Computed values

| compound | space group | system | method | remark | result | experiment |
|---|---|---|---|---|---|---|
| Hf₃SiC | Cmcm | - | DFT-PBEsol | - | E_f -0.86 eV atom⁻¹ | - |
| Y2PdAg | P4/mmm | - | DFT-r2SCAN | - | DOS within ~0.2 eV of E_F 0.723 states/eV per atom; Fermi velocity averaged over the Fermi surface 5.200 10⁵ m/s | - |
| Pt3NiSe8 | R-3m | P substituting for Se (next to 3 Pt), 1 in 32 | r2SCAN+D3(BJ) | - | a-axis length 7.297 Å; length of lattice vector c 16.77 Å; average distance from the impurity site to the 3 nearest atoms 2.356 Å; change in average atomic volume -1.132 % | - |
| FeAlGe | I4mm | antimony replacing germanium (Sb_Ge), 1/9 substitution | mBEEF | doubtful: it includes the strain energy of another functional's geometry | substitution energy E_sub 1.28 eV | - |
| Zr₂TaSe₆ | - | neutral vacant zirconium site (Va_Zr) in a sheet, 36-site supercell | DFT-r2SCAN | - | vertical distance between the top and bottom atoms 3.171 Å; average nearest-neighbor outward relaxation at the defect site 0.015 Å; displacement d_max of the most displaced host atom 0.197 Å | - |
| BiSb₂Te₄ | R3̄m | - | rVV10 | doubtful | DOS within ~0.2 eV of E_F 0.539 states/eV per atom | - |
| monoclinic AlNbO4 | C2/m | Cd substituting for Nb, 25% Cd | DFT (LDA) | - | computed maximum bandgap in the neighbourhood of the Fermi energy 2.306 eV; computed E_LUMO − E_HOMO 0.231 eV | - |
| AuCu₄Sn₃ | Pmm2 | neutral tin-on-gold antisite defect (Sn_Au), 32-site supercell | GAM | - | DOS within ~0.4 eV of E_F 0.343 states/eV per atom | - |
| VWFe₂ | - | (110)-oriented film, thickness ~8 Å, Ru replacing the outermost Fe atoms | DFT-r2SCAN | - | workfunction 4.85 eV | - |
| C40 CrSi2 | P6222 | - | DFT-HSE06 | - | computed energy band gap 1.23 eV | band gap 0.3 eV (approximate value) |
| Nb₅Si₃ | Fmmm | gold replacing silicon (Au_Si) (site 2 of 3), 1/12 substitution | r2SCAN+rVV10 | - | DOS within ~0.4 eV of E_F 0.357 states/eV per atom | - |
| LaPd₄Sn₂ | P4₂/mnm | - | MACE-MPA-0 (machine-learned potential) | - | C44 37.01 GPa; Poisson's ratio ν_H in the Hill approximation 0.379; aggregate compressional wave velocity V_P 3.766 km/s; transverse elastic wave velocity in the polycrystal 1.664 km/s; θ_D from elastic constants 204.5 K | - |
| MgCd₂Hg₂Te₅ | R3m | - | PET-MAD-S 1.6 (machine-learned potential) | - | atomic volume 35.0 Å³/atom | - |
| Ta₅Nb₃C₈ | R3̄m | - | optB86b-vdW | - | DOS within ~0.4 eV of E_F 0.343 states/eV per atom | - |
| SrPbGeSe₄ | Ama2 | - | DFT-r2SCAN | - | direction-averaged hole mass m_h (harmonic mean) 0.949 m_0; Sr₂GeSe₄–Pb₂GeSe₄ mixing energy (Ama2 endmembers as reference) -13.48 meV/atom | - |
| HfPd₄Zn₅(1 1 0) surface | P4/mmm | 6.5 Å thick | DFT-r2SCAN | - | mean nearest-neighbour distance 2.594 Å; film thickness (nucleus to nucleus) 4.481 Å; closest atom–atom distance 2.509 Å | - |
| Mg2HgZn3Te6 | P3m1 | Cl substituting for Te (site 1 of 6), 1 in 18 | DFT-HSE06 | - | computed maximum bandgap in the neighbourhood of the Fermi energy 1.016 eV; computed E_LUMO − E_HOMO 0.000 eV | - |
| Ag₂HgSiSe₃Te | Cm | - | DFT-HSE06 | - | computed energy band gap 0.78 eV | - |
| FrMnBr₃(101̄0) surface | P6₃/mmc | 19.8 Å thick | HSE12s | not the ground state | ionization energy 6.16 eV | - |
| MgMnC₂O₆ | R3̄ | copper replacing manganese (Cu_Mn), 1/4 substitution | WC | doubtful: it includes the strain energy of another functional's geometry | substitution energy E_sub 2.38 eV | - |
| Ag₃Cu₂NiSn₂ | P4̄m2 | cobalt replacing nickel (Co_Ni), 1/4 substitution | DFT-PBEsol | - | substitution energy E_sub 0.65 eV | - |
| MnGa₃ | P4₂/mnm | - | vdW-DF2 | doubtful: so small a gap may close between the k-points | computed energy band gap 0.10 eV | - |
| Rh₅CoAl₄ | P4/mmm | - | PBEsol+DMFT | - | highest long-lived on-site d-electron moment in the paramagnetic (PM) phase 1.911 μ_B; maximum equal-time d-shell moment 2.041 μ_B | - |
| Na3BrI2 | Immm | (100) surface, 11.0 Å film | DFT-r2SCAN | - | ionization energy 5.90 eV | - |
| La2Ir2Ni | C2/m | Co substituting for Ir, 1 in 12 | DFT-r2SCAN | - | a-axis length 7.077 Å; lattice parameter b 8.652 Å; length of lattice vector c 4.270 Å; average distance from the impurity site to the 10 nearest atoms 2.862 Å; change in average atomic volume -0.776 % | - |
| Co6NiAgCu4 | Cm | - | DFT-r2SCAN | - | average bond length from Ag to its 12 closest atoms 2.595 Å; average bond length from Ni to its 12 closest atoms 2.552 Å | - |
| At2Br | C2 | sheet, 2 layers | r2SCAN+D3(BJ) | - | computed E_g (direct) 1.117 eV | - |
| SrHN(0 0 1) surface | Cmcm | 13.6 Å thick | DFT (LDA) | doubtful: it includes the strain energy of another functional's geometry | surface energy 0.43 J m⁻² | - |
| SrYAuSe₃ | Cmcm | phosphorus replacing selenium (P_Se) (6-fold site), 1/18 substitution | DFT-r2SCAN | - | a-axis length 4.160 Å; lattice parameter b 13.84 Å; length of lattice vector c 10.64 Å; average distance from the impurity site to the 6 nearest atoms 2.772 Å; change in average atomic volume -0.077 % | - |
| Ti₄InGeN₂ | P6̄m2 | - | DFT-PBEsol | - | atomic volume 13.2 Å³/atom | - |
| Sc₂InN₃(0 1 0) surface | Pmmn | 4.5 Å thick | MACE-MPA-0+D3(BJ) (machine-learned potential) | - | surface energy 1.39 J m⁻² | - |
| MgV₂O₄ | I4₁/amd | calcium replacing magnesium (Ca_Mg), 1/4 substitution | BEEF-vdW | not the ground state; doubtful: it includes the strain energy of another functional's geometry | substitution energy E_sub -0.20 eV | - |